DFT results

Calculations on In2Ga2AsSb3 (space group P3m1) with r²SCAN+D3(BJ) yield a computed E_LUMO − E_HOMO of 0.000 eV. Calculations on Cs2Te3 (space group Cmc2_1) with DFT (r2SCAN) yield a directional harmonic mean hole mass ⟨1/mh*⟩⁻¹ of 1.254 mₑ. With DFT (r2SCAN), we obtain for a (100)-oriented surface of TiNb (space group P4/nmm) (film thickness 13.0 Å) a mean nearest-neighbor separation of 2.757 Å, a film thickness measured between the outermost atomic centers of 11.23 Å and a shortest interatomic distance of 2.688 Å. With hybrid DFT (HSE06), we obtain for a (0001)-oriented surface of CsNa2Bi (space group P-3m1) (film thickness 11.4 Å) a computed electronic band gap of 0.33 eV. With PBEsol+SOC, we obtain for a substitutional vanadium impurity at the Pt site (next to 3 Se and 3 Te) in a sheet of Pt3Se4Te2 (1 out of 9) (remark: doubtful: the moment doesn't fit the electron count, so bands are partly filled on this k-mesh) a net spin magnetization integrated over the cell of 1.135 μ_B, a largest on-site spin moment of 1.271 μ_B and a maximum absolute m_orb over all atomic sites of 0.023 μ_B. With HISS+SOC, we obtain for a (11-20)-oriented surface of Ga3Al2P3Sb2 (space group R3m) (film thickness 6.1 Å) a computed minimum direct energy gap of 0.981 eV. With DFT (r2SCAN), we obtain for neutral interstitial O (O_i) in Pd8Ga2Ge (space group Immm) (simulation box of 33 atoms) a displacement d_max of the most displaced host atom of 0.694 Å. With MACE-MPA-0 (machine-learned potential), we obtain for W7Cr6 (space group R-3m) an E_f of 0.08 eV atom⁻¹. Calculations on Sc4CSe2S (space group I-4m2) with DFT (LDA) yield a mean atomic volume of 16.9 Å^3/atom. Calculations on a substitutional Al impurity at the In site (Al_In) (next to 8 In, 2 La and 2 Y) in LaYIn6 (space group P4/mmm) (1 out of 24) with r²SCAN+D3(BJ) yield an average DOS within approximately ±0.4 eV of the Fermi level of 0.422 states/eV per atom. With DFT (PBEsol), we obtain for a substitutional Si impurity at the In site (Si_In) in Ag2BiInS4 (space group Pmn2_1) (1 out of 4) a substitution energy of -0.05 eV. Calculations on a substitutional Sb impurity at the Se site (Sb_Se) (site 4 of 6) in CaAsSe3 (space group P1) (1 out of 18) with hybrid DFT (HSE06) yield a computed largest Eg near the Fermi energy of 0.803 eV and a computed E_LUMO − E_HOMO of 0.000 eV. Calculations on Nb2VW (space group P4/mmm) with DFT (PBEsol) (remark: not the ground state; doubtful) yield an average DOS within approximately ±0.4 eV of the Fermi level of 1.200 states/eV per atom. With hybrid DFT (HSE06), we obtain for Cs2CdTiO4 (space group I-4) a lattice parameter along the a axis of 6.190 Å, a cell parameter along the c axis of 8.617 Å, a density ρ of 4.929 g/cm3, a mean nearest-neighbor separation of 2.180 Å and a mean bond length at the Cs site for 4-fold coordination of 3.085 Å. With hybrid DFT (HSE06), we obtain for neutral interstitial H (H_i) in V3AlC2 (space group P6_3/mmc) (48-atom host supercell, chemical potentials taken from the elemental phases) (remark: doubtful: it includes the strain energy of another functional's geometry) a formation energy E_f of 0.50 eV. Calculations on a substitutional Br impurity at the Fe site (Br_Fe) (4-fold site) in iron(II,III) oxide (Fe3O4) (space group Fd-3m) (1 out of 12) with DFT (r2SCAN) (remark: doubtful) yield a substitution energy of 4.79 eV. With DFT (r2SCAN), we obtain for a neutral O interstitial in NaO2Br (space group P21/c) (32-atom cell, from the pure elements) a formation energy E_f of -0.28 eV. Calculations on RuPtRh4Co2Al8 (space group P2/m) with DFT (r2SCAN) yield a mean bond length at the Ru site for 8-fold coordination of 2.556 Å and a mean bond length at the Pt site for 8-fold coordination of 2.610 Å. Calculations on a (10-10)-oriented surface of YScN2 (space group R-3m) (film thickness 3.8 Å) with HSE12 yield a computed minimum direct energy gap of 3.081 eV. With hybrid DFT (HSE06), we obtain for a substitutional Ta impurity at the Nb site (Ta_Nb) in TiNb2Mo3 (space group P4/mmm) (1 out of 8) an average DOS within approximately ±0.4 eV of the Fermi level of 0.918 states/eV per atom. With DFT (PBEsol), we obtain for a neutral Rb interstitial (Rb_i) in Rb3PtO4 (space group I4/mmm) (simulation box of 32 atoms) an average DOS within approximately ±0.4 eV of the Fermi level of 0.917 states/eV per atom. With r²SCAN+SOC, we obtain for a (100)-oriented surface of Pt2AgGa2 (space group P4/mbm) (film thickness 3.7 Å) a γ_surf of 1.54 J/m^2. With r²SCAN+SOC, we obtain for a (101)-oriented surface of NbPt3Al2 (space group P4/mmm) (film thickness 13.7 Å) a γ_surf of 2.02 J/m^2. Calculations on NaAg3Al2B2S8 (space group C2) with DFT (PBEsol) yield a mean atomic volume of 18.5 Å^3/atom. Calculations on Ba2Pd4SnSb3 (space group P-4m2) with rev-vdW-DF2 yield an average DOS within approximately ±0.4 eV of the Fermi level of 0.523 states/eV per atom. Calculations on a substitutional I impurity at the Cl site (I_Cl) (site 2 of 3) in β-Y2NCl3 (space group C2/m) (1 out of 18) with DFT (PBEsol) yield a computed largest Eg near the Fermi energy of 1.996 eV and a computed E_LUMO − E_HOMO of 1.996 eV. Calculations on CaMnCl6 (space group C2) with DFT (r2SCAN) yield an electron band mass of 1.69 mₑ. Calculations on a substitutional P impurity at the O site (P_O) (site 2 of 3) in Ba6O5F (space group C2/m) (1 out of 15) with MACE-MPA-0 (machine-learned potential) yield a substitution energy of 3.96 eV. Calculations on a neutral Hf vacancy in Hf2CSn (space group R-3m) (28-atom cell) with MS-PBEl yield an average DOS within approximately ±0.4 eV of the Fermi level of 0.330 states/eV per atom. Calculations on a substitutional Ga impurity at the Ge site (Ga_Ge) in SnGe2SiO8 (space group P2/m) (1 out of 8) with hybrid DFT (HSE06) (remark: doubtful: the run may have ended in a false, metastable or unconverged electronic or spin state) yield a computed largest Eg near the Fermi energy of 3.702 eV. Calculations on Hf substituting for Nb in Nb3In (space group Pm-3n) (1 in 24) with hybrid DFT (HSE06) (remark: doubtful: the cell isn't fully relaxed) yield an average DOS within approximately ±0.4 eV of the Fermi level of 0.846 states/eV per atom. With r²SCAN+SOC, we obtain for a neutral Au-on-Y antisite defect (Au_Y) in Y3AuAl3Si2 (space group P31m) (54-atom host supercell, chemical potentials taken from the elemental phases) (remark: doubtful: it includes the strain energy of another functional's geometry) a formation energy E_f of 2.24 eV.